First-principles data

The 119Sn Mössbauer resonance in Ti5Rh6Sn in Immm was studied in DFT-r2SCAN, where its tin isomer shift referenced to SnO2 or CaSnO3 equals 1.35 mm/s, its electric quadrupole splitting at the tin nucleus equals -0.36 mm/s, its tin electric field gradient (V_zz) equals 3.94 ×10²¹ V/m² and its electric field gradient asymmetry η at the tin nucleus equals 0.77. Within DFT-r2SCAN, the 119Sn Mössbauer resonance in LaNiRhSnP in P4/nmm is found to have a tin isomer shift referenced to SnO2 or CaSnO3 of 1.63 mm/s, an electric quadrupole splitting at the tin nucleus of 0.93 mm/s, a tin electric field gradient (V_zz) of -11.3 ×10²¹ V/m² and an electric field gradient asymmetry η at the tin nucleus of 0.00. Within DFT-r2SCAN, the 119Sn Mössbauer spectrum of Mg5Pt4Sn in P4/mmm is found to have a tin isomer shift referenced to SnO2 or CaSnO3 of 2.31 mm/s, an electric quadrupole splitting at the tin nucleus of 0.59 mm/s, a tin electric field gradient (V_zz) of -7.13 ×10²¹ V/m² and an electric field gradient asymmetry η at the tin nucleus of 0.00. The 119Sn Mössbauer spectrum of Ti2Rh2Sn in P4/mbm was studied in DFT-r2SCAN, where its tin isomer shift referenced to SnO2 or CaSnO3 equals 1.62 mm/s, its electric quadrupole splitting at the tin nucleus equals -0.73 mm/s, its tin electric field gradient (V_zz) equals 8.86 ×10²¹ V/m² and its electric field gradient asymmetry η at the tin nucleus equals 0.00. The 119Sn Mössbauer resonance in AlSnS2 in R-3m was studied in DFT-r2SCAN, where its tin isomer shift referenced to SnO2 or CaSnO3 equals 3.00 mm/s, its electric quadrupole splitting at the tin nucleus equals -0.34 mm/s, its tin electric field gradient (V_zz) equals 4.16 ×10²¹ V/m² and its electric field gradient asymmetry η at the tin nucleus equals 0.00. Within DFT-r2SCAN, the 119Sn Mössbauer resonance in Ca8ZnSn2 in C2/m is found to have a tin isomer shift referenced to SnO2 or CaSnO3 of 1.84 mm/s, an electric quadrupole splitting at the tin nucleus of -0.48 mm/s, a tin electric field gradient (V_zz) of 5.28 ×10²¹ V/m² and an electric field gradient asymmetry η at the tin nucleus of 0.79. The 119Sn Mössbauer spectrum of La6SnGe in P4/mmm was studied in DFT-r2SCAN, where its tin isomer shift referenced to SnO2 or CaSnO3 equals 1.78 mm/s, its electric quadrupole splitting at the tin nucleus equals -0.08 mm/s, its tin electric field gradient (V_zz) equals 0.97 ×10²¹ V/m² and its electric field gradient asymmetry η at the tin nucleus equals 0.00. Within DFT-r2SCAN, the 119Sn Mössbauer resonance in Mg4PdSn2 in Cmmm is found to have a tin isomer shift referenced to SnO2 or CaSnO3 of 2.24 mm/s, an electric quadrupole splitting at the tin nucleus of 1.36 mm/s, a tin electric field gradient (V_zz) of -16.0 ×10²¹ V/m² and an electric field gradient asymmetry η at the tin nucleus of 0.34. The 119Sn Mössbauer resonance in CsSn2VF8 in P-1 was studied in DFT-r2SCAN, where its tin isomer shift referenced to SnO2 or CaSnO3 equals 3.47 mm/s, its electric quadrupole splitting at the tin nucleus equals 2.05 mm/s, its tin electric field gradient (V_zz) equals -24.1 ×10²¹ V/m² and its electric field gradient asymmetry η at the tin nucleus equals 0.38. The 119Sn Mössbauer spectrum of Ba2Au6SnSb in C2/m was studied in DFT-r2SCAN, where its tin isomer shift referenced to SnO2 or CaSnO3 equals 1.84 mm/s, its electric quadrupole splitting at the tin nucleus equals 0.61 mm/s, its tin electric field gradient (V_zz) equals -6.64 ×10²¹ V/m² and its electric field gradient asymmetry η at the tin nucleus equals 0.82. Within DFT-r2SCAN, the 119Sn Mössbauer spectrum of Ca5Zn4Sn in P4/mmm is found to have a tin isomer shift referenced to SnO2 or CaSnO3 of 2.21 mm/s, an electric quadrupole splitting at the tin nucleus of 1.20 mm/s, a tin electric field gradient (V_zz) of -14.5 ×10²¹ V/m² and an electric field gradient asymmetry η at the tin nucleus of 0.00. Within DFT-r2SCAN, the 119Sn Mössbauer resonance in Y2Ga3Sn in Pmm2 is found to have a tin isomer shift referenced to SnO2 or CaSnO3 of 1.62 mm/s, an electric quadrupole splitting at the tin nucleus of 0.55 mm/s, a tin electric field gradient (V_zz) of -6.59 ×10²¹ V/m² and an electric field gradient asymmetry η at the tin nucleus of 0.20.